* MgPbS2 (Pmmn), (010) surface, 14.2 Å film: DFT (PBEsol) electron affinity 3.30 eV